DFT results

bare amorphous Al2O3 substrate, surface Al atom (bonded to 3 O, and to Cl of the adsorbate; 0.5 Å below the adsorbate-free surface's top heavy atom) beside intact adsorbed AlCl3, coverage = 0.90/nm2; r2SCAN+rVV10 (remark: one small patch, and a learned potential made the glass; partly dissociated, with a bond stretched by over 18%; a bond of the surface opens); shortest Al–O bond length: 1.74 angstrom; longest Al–O bond length: 1.78 angstrom; bond length between surface Al and adsorbate Cl: 2.18 angstrom